Computed values

## cubic Ta6RhAu (Pm-3)
DFT (r2SCAN) results
surface energy of the lowest termination of the easiest face: 2.02 J/m²
work function of the lowest termination of the easiest face: 4.78 eV

## tetragonal MgAs4 (P41212)
hybrid DFT (HSE06) results
theoretical band gap: 1.45 eV

## hexagonal PrNiSb (P63/mmc), compare: mixture
BEEF-vdW results
formation energy in BEEF-vdW: -0.806 eV per atom
spread of the formation energy over BEEF-vdW's ensemble: 0.131 eV per atom
spread of the energy above the mixture of its competing phases: 79 meV per atom
share of the ensemble in which it lies below the mixture of its competing phases: 63 %

## orthorhombic Mn5Co3 (Cmmm)
OFR2 results
energy of formation: -0.10 eV/atom

## Ag2CdSiSe2S2 (C2), Co on Si's site
the study of a defect (r2SCAN, against HSE06's band edges) results
defect's formation energy in mid-gap, under the growth that favours it: 0.92 eV

## orthorhombic BiCuTe2 (Pnma)
DFT (r2SCAN) results
net moment: 0.00 μB/atom

## W2B (I4/mcm), (103) surface
DFT (PBEsol) results
surface energy: 3.64 J/m2

## trigonal LiMgAlF6 (P321)
DFT (r2SCAN) results
density: 3.19 g/cm³
energy above competing phases: -12 meV/atom
cohesive energy: 5.08 eV/atom